Calculated properties

[r2SCAN-D4//ωB97X-D3(BJ)] the product complex of the gas-phase abstraction Ru(CH2CHCH2)2(cod) + CH3 → Ru(cyclo[CH2CH2CHCHCH2CHCHCH])(CH2CHCH2)2 + CH4, doublet; cod: 1,5-cyclooctadiene (remark: not checked against measurements): ΔH(298 K) relative to separated reactants = -64.8 kJ mol⁻¹
[r2SCAN-D4//ωB97X-D3(BJ)] the product complex of the gas-phase oxygen transfer Ir(CH2CHCH2)(CO)2 + N2O → IrO(CH2CHCH2)(CO)2 + N2, singlet (remark: not checked against measurements; spin-contaminated): ΔH(298 K) relative to separated reactants = 83.4 kJ mol⁻¹
[ωB97M-V//ωB97X-D3(BJ)] reactant complex of the gas-phase silylation Co(tmeda)Cl2 + SiHCl3 → Co(SiCl3)(tmeda)Cl + HCl, quartet; tmeda: tetramethylethylenediamine (remark: not checked against measurements): ΔH(298 K) relative to separated reactants = -24.4 kJ mol⁻¹
[r2SCAN-D4//ωB97X-D3(BJ)] the product complex of the gas-phase ligand exchange RuF5 + GeH4 → RuHF4 + GeH3F, quartet (remark: not checked against measurements): ΔH(298 K) relative to separated reactants = -180.4 kJ mol⁻¹
[PW6B95-D3(BJ)//ωB97X-D3(BJ)] reactant complex of the gas-phase oxidative addition Rh(EtCp)(CO) + HI → RhH(EtCp)I(CO), S = 0 (remark: not checked against measurements): ΔH(298 K) relative to separated reactants = -93.4 kJ mol⁻¹
[r2SCAN-D4//ωB97X-D3(BJ)] product complex of the gas-phase ligand exchange Zr(N(CH3)2)4 + AlH3 → ZrH(N(CH3)2)3 + AlH2(N(CH3)2), S = 0 (remark: not checked against measurements): ΔH(298 K) relative to separated reactants = -170.3 kJ mol⁻¹
[PW6B95-D3(BJ)//ωB97X-D3(BJ)] the reactant complex of the gas-phase protolysis Ir(MeCp)(chd) + HBr → Ir(chd)Br + MeCpH, singlet; MeCpH: 1-methylcyclopentadiene, chd: 1,3-cyclohexadiene (remark: not checked against measurements): ΔH(298 K) relative to separated reactants = -26.1 kJ mol⁻¹
[r2SCAN-D4//ωB97X-D3(BJ)] product-side complex in the gas-phase protolytic ligand exchange Pt(CH2CHCH2)2 + HBr → Pt(CH2CHCH2)Br + CH3CHCH2, S = 0 (remark: not checked against measurements): ΔH(298 K) relative to separated reactants = -133.7 kJ mol⁻¹
[r2SCAN-D4//ωB97X-D3(BJ)] gas-phase adduct of In(OH)F2 with H2O preceding protonolysis to In(OH)2F and HF, S = 0 (remark: not checked against measurements): ΔH(298 K) relative to separated reactants = -89.3 kJ mol⁻¹
[PW6B95-D3(BJ)//ωB97X-D3(BJ)] reactant complex of the gas-phase reaction MoH2Cp2 + Si(NH2)(OSiH3)3 → MoH(NHSi(OSiH3)3)Cp2 + H2, singlet; second reactant: a molecular model of an amino group on oxide; surface modeled: silicon oxynitride (remark: not checked against measurements): ΔH(298 K) relative to separated reactants = -45.6 kJ mol⁻¹
[PBE0-D3(BJ)//ωB97X-D3(BJ)] an intermediate of the gas-phase ligand exchange CuI + Al(CH3)2Cl → CuCl + Al(CH3)2I, singlet, with both the old and the new bonds (remark: not checked against measurements): ΔH(298 K) relative to separated reactants = -148.5 kJ mol⁻¹
[PBE0-D3(BJ)//ωB97X-D3(BJ)] product complex of the gas-phase abstraction Si(CH3)3(N(CH3)2) + F → Si(CH2)(CH3)2(N(CH3)2) + HF, doublet state (remark: not checked against measurements): ΔH(298 K) relative to separated reactants = -193.1 kJ mol⁻¹
[ωB97M-V//ωB97X-D3(BJ)] the reactant complex of the gas-phase ligand exchange MoH(O)2Cl + AlH3 → MoH2(O)2 + AlH2Cl, singlet (remark: not checked against measurements): ΔH(298 K) relative to separated reactants = -94.6 kJ mol⁻¹
[PBE0-D3(BJ)//ωB97X-D3(BJ)] reactant complex (RC) for the abstraction IrCl3(g) + SiCl3(g) → IrCl2(g) + SiCl4(g), quartet state (remark: not checked against measurements; strong spin-orbit coupling is left out): ΔH(298 K) relative to separated reactants = -201.1 kJ mol⁻¹
[ωB97M-V//ωB97X-D3(BJ)] the reactant complex of the gas-phase protolysis Ta(CH3O)2Br3 + CH3OH → Ta(CH3O)3Br2 + HBr, singlet (remark: not checked against measurements): ΔH(298 K) relative to separated reactants = -88.2 kJ mol⁻¹
[r2SCAN-D4//ωB97X-D3(BJ)] reactant adduct in the vapor-phase ligand-exchange step WH3Cl2 + AlH3 → WH4Cl + AlH2Cl, doublet state (remark: not checked against measurements; strong spin-orbit coupling is left out): ΔH(298 K) relative to separated reactants = -149.3 kJ mol⁻¹
[PW6B95-D3(BJ)//ωB97X-D3(BJ)] reactant complex of the gas-phase abstraction Rh(EtCp)(cod) + CH3 → Rh(cyclo[C(CH2CH2)CHCHCHCH])(cod) + CH4, doublet; cod: 1,5-cyclooctadiene (remark: not checked against measurements): ΔH(298 K) relative to separated reactants = -3.8 kJ mol⁻¹
[r2SCAN-D4//ωB97X-D3(BJ)] the product complex of the gas-phase ligand exchange NbCl5 + Ga(CH3)3 → Nb(CH3)Cl4 + Ga(CH3)2Cl, singlet (remark: not checked against measurements): ΔH(298 K) relative to separated reactants = -80.1 kJ mol⁻¹
[PBE0-D3(BJ)//ωB97X-D3(BJ)] product complex of the gas-phase abstraction Ru(Me-amd)2(CO)2 + OH → Ru(CH3NC(CH3)NCH2)(Me-amd)(CO)2 + H2O, doublet; Me-amd: N,N'-dimethylacetamidinate (remark: not checked against measurements): ΔH(298 K) relative to separated reactants = -161.7 kJ mol⁻¹
[PW6B95-D3(BJ)//ωB97X-D3(BJ)] product complex of the gas-phase abstraction Co(tmeda)Cl2 + NH2 → Co(CH3N(CH3)CH2CHN(CH3)CH3)Cl2 + NH3, triplet; tmeda: tetramethylethylenediamine (remark: not checked against measurements; spin-contaminated): ΔH(298 K) relative to separated reactants = -132.9 kJ mol⁻¹
[PW6B95-D3(BJ)//ωB97X-D3(BJ)] reactant complex of the gas-phase ligand exchange AlH(CH3)2 + Al(N(CH3)2)3 → Al(N(CH3)2)(CH3)2 + AlH(N(CH3)2)2, S = 0 (remark: not checked against measurements): ΔH(298 K) relative to separated reactants = -146.0 kJ mol⁻¹
[r2SCAN-D4//ωB97X-D3(BJ)] an intermediate of the gas-phase ligand exchange Hf(CH3)2Cl2 + Al(CH3)3 → Hf(CH3)3Cl + Al(CH3)2Cl, singlet, with both the old and the new bonds, off the path (remark: not checked against measurements): ΔH(298 K) relative to separated reactants = -52.0 kJ mol⁻¹
[ωB97M-V//ωB97X-D3(BJ)] the reactant complex of the gas-phase abstraction Sc(Me-amd)3 + CH3 → Sc(CH3NC(CH2)NCH3)(Me-amd)2 + CH4, doublet; Me-amd: N,N'-dimethylacetamidinate (remark: not checked against measurements): ΔH(298 K) relative to separated reactants = -10.1 kJ mol⁻¹
[PBE0-D3(BJ)//ωB97X-D3(BJ)] gas-phase adduct of Mo(OH)3F3 with H2O preceding protonolysis to Mo(OH)4F2 and HF, S = 0 (remark: not checked against measurements): ΔH(298 K) relative to separated reactants = -48.7 kJ mol⁻¹